Sc3As2S (space group Immm), (010) surface, 10.7 Å film; mBEEF; work function: 3.52 eV
pyrite-type ruthenium dioxide, Pd-for-Ru substitution, 1 in 8; MACE-MPA-0 (machine-learned potential); substitution energy: 1.34 eV
Mg2C3 (space group Pnnm), (100) surface, 10.5 Å film; TASK; electron affinity: 2.15 eV
Li5CuO4 (space group P-1), (100) surface, 9.9 Å film; HISS; computed smallest direct gap: 3.545 eV
LaAgCuGe2 (lanthanum silver copper germanide) (space group I-4m2), neutral antisite Ag on the Cu sublattice, 25-atom cell; r2SCAN+SOC; density of states within about 0.4 eV of the Fermi level: 0.261 states/eV per atom
Mn4Pd3Ni (space group Fmmm); DFT-HSE06; density of states within about 0.4 eV of the Fermi level: 0.235 states/eV per atom; spin polarisation near the Fermi level: -7.90 %; largest spin moment on one atom: 4.252 μB
B5N3As2 (space group Cm), Si substituting for As (site 1 of 2), 1 in 6; OFR2 (remark: doubtful: it includes the strain energy of another functional's geometry); substitution energy: -0.62 eV
Ca2MnSnSe4 (calcium manganese tin selenide) (space group P2/m), neutral Se vacancy defect (next to 3 Ca, 2 Mn and 1 Sn), 32-atom cell, from the pure elements; DFT-r2SCAN; formation energy: 3.92 eV